First-principles data

* bare W(110) slab, (cyclopentadienyl)trimethoxohafnium adsorbed on a full inhibitor layer of (dimethylamino)trimethylsilane (bound by SiMe3(NMe2) → SiC5H14N* + ½ H2; 2.0 per nm²), surface cell area 1.48 nm², p = 10 Pa: transition-state theory on rev-vdW-DF2//r2SCAN+rVV10 (remark: not checked against measurements; with estimated vibrations) log10 of the equilibrium site occupancy (fraction of sites) by the intact molecule at 250 °C, neglecting reactions -9.6
* amorphous SiO2 with 4.1 OH/nm², aniline adsorbed, surface cell area 1.45 nm², p = 10 Pa: transition-state theory on rev-vdW-DF2//r2SCAN+rVV10 (remark: not checked against measurements; one patch of a glass that a learned potential made; the slab has a lower form) log10 of the equilibrium site occupancy (fraction of sites) by the intact molecule at 250 °C, neglecting reactions -4.1
* amorphous HfO2 with 6.7 OH/nm², methylsilane adsorbed, surface cell area 1.19 nm², p = 10 Pa: transition-state theory on HSE06-D3(BJ)//r2SCAN+rVV10 (remark: not checked against measurements; one patch of a glass that a learned potential made) log10 of the equilibrium site occupancy (fraction of sites) by the intact molecule at 250 °C, neglecting reactions -5.1
* amorphous Si3N4, surface groups: 4.3 NH2/nm² + 4.3 NH/nm², dicarbonyl(methylcyclopentadienyl)(nitrosyl)molybdenum adsorbed on a full inhibitor layer of acetylacetone (enol) (bound by Hacac + NH2* → C5H7O2* + NH3; 3.4 per nm²), less one molecule per cell,, surface cell area 1.16 nm², p = 10 Pa: transition-state theory on r2SCAN+rVV10 (remark: not checked against measurements; one patch of a glass that a learned potential made; the slab has a lower form; with estimated vibrations) log10 of the equilibrium site occupancy (fraction of sites) by the intact molecule at 250 °C, neglecting reactions -6.9
* amorphous Al2O3 with 7.2 OH/nm², RuO4 adsorbed, surface cell area 1.11 nm², p = 10 Pa: transition-state theory on optB88-vdW//r2SCAN+rVV10 (remark: not checked against measurements; includes a surface proton's move; one patch of a glass that a learned potential made; the slab has a lower form) log10 of the equilibrium site occupancy (fraction of sites) by the intact molecule at 250 °C, neglecting reactions -4.4
* bare TiN(100), bis(ethylcyclopentadienyl)ruthenium adsorbed on a full inhibitor layer of chlorotrimethylsilane (bound by SiMe3Cl → SiC3H9* + Cl*; 2.2 per nm²), less one molecule per cell,, 1.78 nm² cell, gas at 10 Pa: transition-state theory on rev-vdW-DF2//r2SCAN+rVV10 (remark: not checked against measurements; with estimated vibrations) log10 of the equilibrium site occupancy (fraction of sites) by the intact molecule at 250 °C, neglecting reactions -2.2
* bare Mo(110) slab, MoCl5 adsorbed on a full inhibitor layer of pinacolborane (bound by HBpin → BC6H12O2* + ½ H2; 2.6 per nm²), surface cell area 1.54 nm², p = 10 Pa: transition-state theory on r2SCAN+rVV10 (remark: not checked against measurements; each molecule is taken to wait as the bound ion; the adsorbed precursor is ionized, so this holds only at about one per cell; with estimated vibrations) log10 of the equilibrium site occupancy (fraction of sites) by the intact molecule at 400 °C, neglecting reactions 0.0
* bare Ru(0001) slab, tetrakis(dimethylamido)hafnium adsorbed on a full inhibitor layer of 1-hexyne (bound by BuCCH → C6H9* + ½ H2; 6.3 per nm²), less one molecule per cell,, surface cell area 1.57 nm², p = 10 Pa: transition-state theory on r2SCAN+rVV10 (remark: not checked against measurements; with estimated vibrations) log10 of the equilibrium site occupancy (fraction of sites) by the intact molecule at 250 °C, neglecting reactions -10.3
* bare Cu(111) slab, TaCl5 adsorbed on a full inhibitor layer of aniline (bound by aniline → C6H6N* + ½ H2; 5.4 per nm²), less one molecule per cell,, surface cell area 1.48 nm², p = 10 Pa: transition-state theory on rev-vdW-DF2//r2SCAN+rVV10 (remark: not checked against measurements; with estimated vibrations) log10 of the equilibrium site occupancy (fraction of sites) by the intact molecule at 400 °C, neglecting reactions -10.5